First-principles data

1. Hf5TiFe4 (space group P4/mmm): r²SCAN N(E_F) with SOC 0.40 per eV per atom, cohesive energy with SOC 5.41 eV/atom
2. La4SnP2 (space group Cmcm): r2SCAN+rVV10 N(E_F) with SOC 0.54 per eV per atom